| Compound | System | Method | Remark | log10(k$_{rev}$/s⁻¹) with zero-point energy correction at 125 °C | log10(k$_{rev}$/s⁻¹) with zero-point energy correction at 400 °C |
|---|---|---|---|---|---|
| a Si dangling bond (backed by two Si and one O) near the interface of SiO2 on Si(001) | 1.2 Å into the Si from interface 1, total charge 0, reaction: Si• + H2O → Si-OH + H | r²SCAN+rVV10 + transition-state theory with a kT/h prefactor | one path at one site in one model; the released atom ends up bonded, not free; an end point may not be fully relaxed; more than one step, with one saddle converged; not checked against measurements | -1.9 | 4.4 |
| SiO$_2$ on biaxially strained Si$_{0.75}$Ge$_{0.25}$(001) (in-plane lattice constant of Si) | Si dangling bond (backed by two Si and one Ge, a model of the Pb1 centre) near the interface, 1.0 Å into the Si0.75Ge0.25 from interface 1, total charge -1, reaction: Si-H + H in a bond of the channel → bare Si + H2 | HISS + transition-state theory with a kT/h prefactor | one path at one site in one model; the bonds that change differ from those named; the products have a lower arrangement; the same calculation in HSE06 missed its lab check | -2.0 | 4.3 |